Calculated properties

Crystal; Space group; experimental value; Functional; Density ρ [g/cc]; Decomposition energy (negative if stable) [meV atom⁻¹]; Cohesive energy Ec [eV atom⁻¹]
Fe4Br3F5; P1; -; r2SCAN+rVV10; 4.19; 76; 4.06
MnWO4 (manganese tungsten oxide); P63mc; MnWO4 (huebnerite, P2/c): density = 7 g/cm³; PBE; 3.03; -33; 6.10